Simulation summary

compound  symmetry  case  method  remark  result
L12 NbRu<sub>3</sub>  -  ruthenium-site gold, 1 in every 24 substituted  r2SCAN  -  density of electronic states g(E) within roughly 0.4 eV on either side of the Fermi level 0.986 states/eV per atom
Ga<sub>2</sub>B<sub>5</sub>N<sub>6</sub>P  R3m, no. 160  nitrogen-site carbon (site 1 of 6), 16.7% C substitution  LDA  -  density of electronic states g(E) within roughly 0.4 eV on either side of the Fermi level 0.119 states/eV per atom
LaPdZnGe<sub>2</sub>  I-4m2, no. 119  neutral antisite zinc on the palladium sublattice, 25 atoms per supercell  HSE06  doubtful: the average over energy may be far from the value at the Fermi level itself, and can even change the other way  density of electronic states g(E) within roughly 0.4 eV on either side of the Fermi level 0.183 states/eV per atom
Co<sub>2</sub>Al<sub>5</sub>  P6<sub>3</sub>/mmc, no. 194  aluminum-site antimony (next to 6 Al and 6 Co), 1 in every 20 substituted  r2SCAN+SOC  doubtful: the average over energy may be far from the value at the Fermi level itself, and can even change the other way  density of electronic states g(E) within roughly 0.4 eV on either side of the Fermi level 0.302 states/eV per atom
SrLa<sub>2</sub>Rh<sub>9</sub>  R-3m, no. 166  neutral vacant rhodium site (site 3 of 3), 36 atoms per supercell  PBEsol  -  density of electronic states g(E) within roughly 0.4 eV on either side of the Fermi level 1.051 states/eV per atom
Ir3Si  I4/mcm  Pd substituting for Ir (13-fold site), 1 in 24  r2SCAN  -  density of electronic states g(E) within roughly 0.4 eV on either side of the Fermi level 0.543 states/eV per atom
(11-20)-oriented Sc<sub>2</sub>AsTe surface  P6<sub>3</sub>/mmc, no. 194  d<sub>slab</sub> = 7.8 Å  PBEsol  -  density of electronic states g(E) within roughly 0.4 eV on either side of the Fermi level 0.559 states/eV per atom
Sc<sub>4</sub>TiN<sub>5</sub>  I4/mmm, no. 139  neutral vacant scandium site (site 1 of 2), 50 atoms per supercell  r2SCAN  -  density of electronic states g(E) within roughly 0.4 eV on either side of the Fermi level 0.090 states/eV per atom
Cr<sub>3</sub>Se<sub>8</sub>  R-3, no. 148  neutral vacant selenium site (4-fold site), 33 atoms per supercell  PBEsol  -  density of electronic states g(E) within roughly 0.4 eV on either side of the Fermi level 0.240 states/eV per atom; spin polarization ratio near the Fermi energy 5.07 %; total magnetization of the cell 26.05 μ_B; maximum atom-resolved spin moment 2.934 μ_B
hexagonal tricobalt nitride  -  -  HISS  doubtful: the cell isn't fully relaxed  density of electronic states g(E) within roughly 0.4 eV on either side of the Fermi level 0.156 states/eV per atom; spin polarization ratio near the Fermi energy -85.68 %; maximum atom-resolved spin moment 1.989 μ_B
HfTiNbN<sub>3</sub>  P3m1, no. 156  nitrogen-site boron (next to 3 Hf and 3 Nb), 1 in every 27 substituted  PBEsol  doubtful: the result may have an error that comes from the set-up or the analysis  density of electronic states g(E) within roughly 0.4 eV on either side of the Fermi level 0.389 states/eV per atom
Ba<sub>3</sub>SrMg<sub>8</sub>  R3m, no. 160  neutral vacant strontium site, 48 atoms per supercell  r2SCAN  -  density of electronic states g(E) within roughly 0.4 eV on either side of the Fermi level 0.837 states/eV per atom
Zr<sub>2</sub>MoRh  P4/mmm, no. 123  neutral antisite zirconium on the rhodium sublattice, 32 atoms per supercell  vdW-DF3-opt2  -  density of electronic states g(E) within roughly 0.4 eV on either side of the Fermi level 0.853 states/eV per atom
La<sub>2</sub>Pd<sub>3</sub>Pt<sub>9</sub>Sb<sub>2</sub>  I4/mmm, no. 139  -  MS1  -  density of electronic states g(E) within roughly 0.4 eV on either side of the Fermi level 0.390 states/eV per atom
Ti6SnGePt  P-6  -  HISS  -  density of electronic states g(E) within roughly 0.4 eV on either side of the Fermi level 0.629 states/eV per atom; mixing enthalpy with respect to P-62m Ti<sub>6</sub>Ge<sub>2</sub>Pt and P-62m Ti<sub>6</sub>Sn<sub>2</sub>Pt -8.217 meV per atom
CsRbAg2Br6  I-4m2  -  r2SCAN  -  density of electronic states g(E) within roughly 0.4 eV on either side of the Fermi level 0.234 states/eV per atom; mixing enthalpy with respect to I4/m RbAgBr<sub>3</sub> and I4/m CsAgBr<sub>3</sub> 0.713 meV per atom
Sc<sub>7</sub>Cl<sub>12</sub>  R-3, no. 148  scandium-site zirconium (6-fold site), 1 in every 14 substituted  HSE06  -  density of electronic states g(E) within roughly 0.4 eV on either side of the Fermi level 0.413 states/eV per atom
Ru<sub>5</sub>CuAl<sub>6</sub>  C2/m, no. 12  aluminum-site silicon (next to 6 Al, 2 Cu and 6 Ru), 1 in every 12 substituted  r2SCAN  -  density of electronic states g(E) within roughly 0.4 eV on either side of the Fermi level 0.385 states/eV per atom
Ta<sub>9</sub>Ni<sub>2</sub>S<sub>6</sub>  P-62m, no. 189  sulfur-site selenium (4-fold site), 5.56% Se substitution  PBEsol  -  density of electronic states g(E) within roughly 0.4 eV on either side of the Fermi level 0.459 states/eV per atom
ZrIrPdAl  F-43m, no. 216  zirconium-site tantalum, 1 in every 8 substituted  r2SCAN  -  density of electronic states g(E) within roughly 0.4 eV on either side of the Fermi level 0.555 states/eV per atom
ScRuAl5  P4/mmm  Au substituting for Ru, 1 in 4  vdW-DF3-opt2  -  density of electronic states g(E) within roughly 0.4 eV on either side of the Fermi level 0.336 states/eV per atom
LaAl<sub>3</sub>Ge<sub>2</sub>  P6<sub>3</sub>/mmc, no. 194  -  N12  -  density of electronic states g(E) within roughly 0.4 eV on either side of the Fermi level 0.460 states/eV per atom
D019 WIr<sub>3</sub>  -  iridium-site indium, 1 in every 18 substituted  HSE06  -  density of electronic states g(E) within roughly 0.4 eV on either side of the Fermi level 0.443 states/eV per atom
AgSnSiGeTe<sub>4</sub>  P2/m, no. 10  -  BEEF-vdW  -  density of electronic states g(E) within roughly 0.4 eV on either side of the Fermi level 0.406 states/eV per atom
Ga4N3P  R3m  neutral P vacancy, 32-atom cell  HSE06  -  density of electronic states g(E) within roughly 0.4 eV on either side of the Fermi level 0.102 states/eV per atom
WSe<sub>6</sub>ICl<sub>6</sub>  P-1, no. 2  -  HISS  -  density of electronic states g(E) within roughly 0.4 eV on either side of the Fermi level 0.205 states/eV per atom
Sc<sub>6</sub>As<sub>5</sub>Te  C2/m, no. 12  neutral antisite tellurium on the scandium sublattice (site 2 of 2), 36 atoms per supercell  r2SCAN+D3(BJ)  -  density of electronic states g(E) within roughly 0.4 eV on either side of the Fermi level 0.278 states/eV per atom
Co<sub>2</sub>Pt<sub>3</sub>NiCuAu  P-1, no. 2  -  HSE06  -  density of electronic states g(E) within roughly 0.4 eV on either side of the Fermi level 0.297 states/eV per atom; spin polarization ratio near the Fermi energy -19.13 %; maximum atom-resolved spin moment 2.277 μ_B
Hf<sub>2</sub>Zr<sub>4</sub>TiN<sub>7</sub>  Cm, no. 8  -  PBEsol  -  density of electronic states g(E) within roughly 0.4 eV on either side of the Fermi level 0.335 states/eV per atom
Mg<sub>2</sub>FeO<sub>4</sub>  I4<sub>1</sub>/amd, no. 141  magnesium-site cobalt, 1 in every 8 substituted  PBEsol  -  density of electronic states g(E) within roughly 0.4 eV on either side of the Fermi level 0.350 states/eV per atom; spin polarization ratio near the Fermi energy 94.95 %; total magnetization of the cell 17 μ_B; maximum atom-resolved spin moment 3.255 μ_B
LaIrAl  Pnma, no. 62  -  PBEsol  -  density of electronic states g(E) within roughly 0.4 eV on either side of the Fermi level 0.585 states/eV per atom
BaPt<sub>4</sub>Ge<sub>12</sub>  Im-3, no. 204  platinum-site palladium, 1 in every 8 substituted  rev-vdW-DF2  -  density of electronic states g(E) within roughly 0.4 eV on either side of the Fermi level 0.503 states/eV per atom